Calculated properties

| Formula | System | Functional | Remark | Reaction energy (each species adsorbed separately) [eV] |
|---|---|---|---|---|
| the reaction HCl* + O* → OH* + Cl* on Mo(321) | - | r2SCAN+rVV10//rev-vdW-DF2 | not checked against measurements | -2.15 |
| NH$_3$(ad) → NH$_2$(ad) + H(ad) on EtCp/Ru(0001) (EtCp precoverage 1.3 × 10¹⁴ cm⁻²) | 1.59 nm² cell | optB88-vdW//rev-vdW-DF2 | not checked against measurements | -0.15 |